| crystal | symmetry | functional | result |
|---|---|---|---|
| Rb3NaAu4 | I-4m2 | HSE06 hybrid DFT | computed lowest direct bandgap 1.93 eV |
| CeMg2Si2-type BaPd₂As₂ | - | DFT (PBE) | E_f -0.77 eV/atom |